Simulation summary

According to DFT (PBEsol), a neutral Si-on-Au antisite in AuCu4Si (C2/m) (24-atom cell) has an electronic DOS in a window of about ±0.4 eV centered on the Fermi energy of 0.313 states/eV per atom.
According to hybrid DFT (HSE06), a Cu<sub>Ir</sub> center (site 1 of 3) in La<sub>2</sub>TiIr<sub>4</sub>Ge<sub>3</sub> (C222) (1 in 12) has an electronic DOS in a window of about ±0.4 eV centered on the Fermi energy of 0.514 states/eV per atom.
At the DFT (r2SCAN) level, a neutral Mo<sub>Te</sub> center (site 2 of 4) in TaMo<sub>3</sub>S<sub>4</sub>Te<sub>4</sub> (Pm) (24-atom cell) shows an electronic DOS in a window of about ±0.4 eV centered on the Fermi energy of 0.159 states/eV per atom.
At the hybrid DFT (HSE06) level, MnFeHfSi<sub>2</sub> (I-4m2) shows an electronic DOS in a window of about ±0.4 eV centered on the Fermi energy of 0.270 states/eV per atom, a spin polarization near the Fermi level of -10.36 % and a largest local spin magnetic moment μ<sub>spin</sub> of 3.378 μ_B.
According to DFT (r2SCAN), a Ga<sub>Si</sub> center (site 2 of 2) in BaSi<sub>2</sub> (C2/m) (1 in 16) (remark: doubtful: the average over energy may be far from the value at the Fermi level itself, and can even change the other way) has an electronic DOS in a window of about ±0.4 eV centered on the Fermi energy of 0.341 states/eV per atom.
At the r2SCAN+D3(BJ)+SOC level, Ca3Mg7In4 (P-1) shows an electronic DOS in a window of about ±0.4 eV centered on the Fermi energy of 0.436 states/eV per atom.
According to DFT (r2SCAN), B substituting for N in Hf3Zn3N (Fd-3m) (1 in 4) has an electronic DOS in a window of about ±0.4 eV centered on the Fermi energy of 0.516 states/eV per atom.
At the DFT (r2SCAN) level, a neutral Mg-on-Ca antisite in CaMgAu2 (P4/mmm) (32-atom cell) shows an electronic DOS in a window of about ±0.4 eV centered on the Fermi energy of 0.367 states/eV per atom.
According to r2SCAN+D3(BJ), a neutral Va<sub>Te</sub> center in VPt<sub>2</sub>Se<sub>4</sub>Te<sub>2</sub> (C2/m) (27-atom cell) has an electronic DOS in a window of about ±0.4 eV centered on the Fermi energy of 0.428 states/eV per atom, a spin polarization near the Fermi level of 34.92 %, a total spin magnetic moment of the cell of 4.985 μ_B and a largest local spin magnetic moment μ<sub>spin</sub> of 1.806 μ_B.
According to DFT (PBEsol), a neutral N<sub>i</sub> center in Pd<sub>5</sub>AuCu<sub>2</sub> (I4/mmm) (32-atom cell) has an electronic DOS in a window of about ±0.4 eV centered on the Fermi energy of 0.836 states/eV per atom.
According to DFT (r2SCAN), CaPd<sub>4</sub>Ge<sub>2</sub> (P4<sub>2</sub>/mnm) has an electronic DOS in a window of about ±0.4 eV centered on the Fermi energy of 0.434 states/eV per atom.
At the EV93 level, a neutral He<sub>i</sub> center in Sr<sub>3</sub>AuSn<sub>3</sub> (P-1) (28-atom cell) shows an electronic DOS in a window of about ±0.4 eV centered on the Fermi energy of 0.301 states/eV per atom.
At the DFT (PBEsol) level, a neutral v<sub>Cu</sub> center (8-fold site) in TaCu<sub>3</sub> (P4/mmm) (32-atom cell) shows an electronic DOS in a window of about ±0.4 eV centered on the Fermi energy of 0.609 states/eV per atom.
According to AM05, a neutral v<sub>Ag</sub> center (next to 9 Ag and 3 In) in Au<sub>2</sub>Ag<sub>2</sub>In (R3m) (35-atom cell) (remark: doubtful) has an electronic DOS in a window of about ±0.4 eV centered on the Fermi energy of 0.327 states/eV per atom.
According to DFT (r2SCAN), Zr<sub>6</sub>AuSn<sub>2</sub> (P31m) has an electronic DOS in a window of about ±0.4 eV centered on the Fermi energy of 0.893 states/eV per atom.
At the DFT (r2SCAN) level, a neutral H interstitial in TaNbC2 (P-1) (32-atom cell) shows an electronic DOS in a window of about ±0.4 eV centered on the Fermi energy of 0.301 states/eV per atom.
According to r2SCAN+SOC, Y<sub>5</sub>Pd<sub>4</sub>In (P4/mmm) has an electronic DOS in a window of about ±0.4 eV centered on the Fermi energy of 0.596 states/eV per atom.
According to DFT (r2SCAN), a neutral v<sub>Al</sub> center (site 3 of 3) in Hf<sub>2</sub>CoAl<sub>8</sub> (P4/mmm) (33-atom cell) has an electronic DOS in a window of about ±0.4 eV centered on the Fermi energy of 0.347 states/eV per atom.
According to r2SCAN+SOC, a neutral C<sub>i</sub> center in Hf<sub>6</sub>Al<sub>2</sub>N (Fm-3m) (36-atom cell) has an electronic DOS in a window of about ±0.4 eV centered on the Fermi energy of 0.647 states/eV per atom.
According to DFT (r2SCAN), Ga substituting for Sn (site 3 of 6) in AuCuSn2 (P1) (1 in 12) has an electronic DOS in a window of about ±0.4 eV centered on the Fermi energy of 0.336 states/eV per atom.
At the TM level, AgIn (P6/mmm) shows an electronic DOS in a window of about ±0.4 eV centered on the Fermi energy of 0.367 states/eV per atom.
At the DFT-LDA level, a P<sub>Sn</sub> center (site 5 of 5) in Sn<sub>5</sub>Ge<sub>3</sub>Si<sub>4</sub> (Pm) (1 in 10) shows an electronic DOS in a window of about ±0.4 eV centered on the Fermi energy of 0.177 states/eV per atom.
According to hybrid DFT (HSE06), a neutral v<sub>La</sub> center (14-fold site) in La<sub>6</sub>CoZn<sub>2</sub> (P-62m) (27-atom cell) has an electronic DOS in a window of about ±0.4 eV centered on the Fermi energy of 0.885 states/eV per atom.
According to vdW-DF3-opt2, a Pt<sub>Ti</sub> center in δ-TiN (1 in 27) has an electronic DOS in a window of about ±0.4 eV centered on the Fermi energy of 0.467 states/eV per atom.
According to DFT-LDA, PuPt2Si2 (Cmme) (remark: not the ground state) has an electronic DOS in a window of about ±0.4 eV centered on the Fermi energy of 1.813 states/eV per atom, a spin polarization near the Fermi level of 71.38 % and a largest local spin magnetic moment μ<sub>spin</sub> of 4.898 μ_B.
At the BEEF-vdW level, SrPd<sub>4</sub>Bi<sub>2</sub> (P4<sub>2</sub>/mnm) shows an electronic DOS in a window of about ±0.4 eV centered on the Fermi energy of 0.540 states/eV per atom.
According to DFT (PBEsol), In2GaBSb4 (Pmm2) has an electronic DOS in a window of about ±0.4 eV centered on the Fermi energy of 0.098 states/eV per atom.
According to hybrid DFT (HSE06), a Pd<sub>Ag</sub> center in Sr<sub>6</sub>AgCu (P-31c) (1 in 4) has an electronic DOS in a window of about ±0.4 eV centered on the Fermi energy of 0.755 states/eV per atom.
According to OFR2, Ti2Pt9In (P4/mmm) has an electronic DOS in a window of about ±0.4 eV centered on the Fermi energy of 0.414 states/eV per atom.
At the DFT (PBEsol) level, Ru substituting for Pt in PtTe2 (P-3m1) (1 in 9) shows an electronic DOS in a window of about ±0.4 eV centered on the Fermi energy of 0.354 states/eV per atom.
At the DFT (r2SCAN) level, a Ba<sub>La</sub> center (site 4 of 4) in La<sub>4</sub>Au<sub>3</sub>Ag (Pm) (1 in 16) shows an electronic DOS in a window of about ±0.4 eV centered on the Fermi energy of 0.832 states/eV per atom.
At the HSE12s level, a neutral C interstitial in Ba8Sr6Ir (R-3) (30-atom cell) shows an electronic DOS in a window of about ±0.4 eV centered on the Fermi energy of 1.024 states/eV per atom.